First-principles data

TiSi2 (#70), C54 structure, axes b < a < c, in hydrostatic tension by r2SCAN (remark: past the first instability in r2SCAN) -> lowest phonon frequency on a small supercell's q-grid at mean linear strain ε = 9% (zone-centre acoustic modes omitted, negative for an unstable mode) 1.43 THz
Mo5Si3 (#140), W5Si3-type structure, in shear on (010) along [001], other stresses relaxed by r2SCAN -> frequency of the softest zone-centre optical mode under 21% shear strain (negative values denote imaginary modes) 2.79 THz